DFT results

PBEsol gives MoBiAs (C2/m) a calculated energy gap of 0.00 eV.
HSE06+D3(BJ) gives GaTeH (P1) a calculated energy gap of 1.88 eV.